First-principles data

Task: estimate the transition-state theory on optB88-vdW//r2SCAN+rVV10 result for the reaction [CO2]H* + RuO4 → [CO2]ORuO2(OH)* at a full inhibitor layer of HCOOH (bound by HCOOH + OH* → CHO2* + H2O; 4.1 per nm²) on amorphous SiO2 with 4.1 OH per 100 Å² of surface (1.45 nm² cell, gas at 10 Pa) (remark: not checked against measurements; an unconfirmed saddle; one patch of a glass that a learned potential made; the slab has a lower form; with estimated vibrations).
Answer: log10 of the net rate per site in s⁻¹ at 150 °C, for this reaction in the absence of competing ones -1.5, log10 of the net rate per site in s⁻¹ at 250 °C, for this reaction in the absence of competing ones -1.3 and log10 of the net rate per site in s⁻¹ at 350 °C, for this reaction in the absence of competing ones -1.1

Q: What does transition-state theory on HSE06-D3(BJ)//r2SCAN+rVV10 give for the reaction O-H* + Hf(NMe2)4 → O-Hf(NMe2)3* + HNMe2 (Hf(NMe2)4 = tetrakis(dimethylamido)hafnium) at a full inhibitor layer of bis(dimethylamino)dimethylsilane (bound by SiMe2(NMe2)2 + H* → SiC4H12N* + C2H7N; 2.0 per nm²), less one molecule per cell, on β-Si3N4(0001) surface terminated with 6.0 OH nm⁻² and 6.0 NH nm⁻² (1.50 nm² cell, gas at 10 Pa) (remark: not checked against measurements; an unconfirmed saddle; the separated products may be too high; the slab has a lower form; with estimated vibrations)?
A: The log10 of the net rate per site in s⁻¹ at 150 °C, for this reaction in the absence of competing ones is 4.1, the log10 of the net rate per site in s⁻¹ at 250 °C, for this reaction in the absence of competing ones is 4.1 and the log10 of the net rate per site in s⁻¹ at 350 °C, for this reaction in the absence of competing ones is 4.0.

Task: estimate the transition-state theory on rev-vdW-DF2//r2SCAN+rVV10 result for the reaction [CH3S]* + MoCl5 → Cl* + [CH3S]MoCl4* at a full inhibitor layer of methanethiol (bound by MeSH → CH3S* + ½ H2; 8.1 per nm²) on bare W(110) (1.48 nm² cell, gas at 10 Pa) (remark: not checked against measurements; a lower path may exist; a product has no bond to the surface, and might desorb; each molecule is taken to wait as the bound ion; from a constrained structure, not a true saddle; the adsorbed precursor is ionized, so this holds only at about one per cell; with estimated vibrations).
Answer: log10 of the net rate per site in s⁻¹ at 250 °C, for this reaction in the absence of competing ones -14.8, log10 of the net rate per site in s⁻¹ at 400 °C, for this reaction in the absence of competing ones -9.2 and log10 of the net rate per site in s⁻¹ at 550 °C, for this reaction in the absence of competing ones -7.6

Task: estimate the transition-state theory on optB88-vdW//r2SCAN+rVV10 result for the reaction C4H9S* → C4H9* + S* at a full inhibitor layer of butanethiol (bound by BuSH → C4H9S* + ½ H2; 5.7 per nm²) on clean (0001) surface of ruthenium (1.57 nm² cell) (remark: r2SCAN+rVV10 missed its lab check on layers' densities and losses; the loss may only thin the layer; the product can fall back, so it assumes a further step that takes 1 s; the products may lie far above their lowest places).
Answer: log10 of the net rate per site in s⁻¹ at 150 °C, for this reaction in the absence of competing ones -2.6, log10 of the net rate per site in s⁻¹ at 250 °C, for this reaction in the absence of competing ones -2.1, log10 of the net rate per site in s⁻¹ at 350 °C, for this reaction in the absence of competing ones -1.8 and log10 of the net rate per site in s⁻¹ at 450 °C, for this reaction in the absence of competing ones -1.5

Q: What does transition-state theory on r2SCAN+rVV10 give for the reaction O-H* + HfCp(NMe2)3 → O-Hf(C5H5)(NMe2)2* + HNMe2 (HfCp(NMe2)3 = (cyclopentadienyl)tris(dimethylamido)hafnium) at a full inhibitor layer of (dimethylamino)trimethylsilane (bound by SiMe3(NMe2) + H* → SiC3H9* + C2H7N; 2.5 per nm²) on amorphous HfO2 with 6.7 OH per nm² (1.19 nm² cell, gas at 10 Pa) (remark: not checked against measurements; a surface atom is drawn up, over an unknown barrier; an unconfirmed saddle; one patch of a glass that a learned potential made; other bonds change too; the separated products may be too high; with estimated vibrations)?
A: The log10 of the net rate per site in s⁻¹ at 150 °C, for this reaction in the absence of competing ones is -21.8, the log10 of the net rate per site in s⁻¹ at 250 °C, for this reaction in the absence of competing ones is -19.0 and the log10 of the net rate per site in s⁻¹ at 350 °C, for this reaction in the absence of competing ones is -17.1.

Q: What does transition-state theory on r2SCAN+rVV10 give for the reaction [C5H9O2]* + Mo(CO)6 → [C5H9O2]Mo(CO)5* + CO at a full inhibitor layer of pivalic acid (bound by tBuCOOH + OH* → C5H9O2* + H2O; 3.6 per nm²), less one molecule per cell, on amorphous Al2O3 with 7.2 OH per nm² (1.11 nm² cell, gas at 10 Pa) (remark: not checked against measurements; one patch of a glass that a learned potential made; the slab has a lower form; with estimated vibrations)?
A: The log10 of the net rate per site in s⁻¹ at 150 °C, for this reaction in the absence of competing ones is -15.0, the log10 of the net rate per site in s⁻¹ at 250 °C, for this reaction in the absence of competing ones is -12.2 and the log10 of the net rate per site in s⁻¹ at 350 °C, for this reaction in the absence of competing ones is -10.2.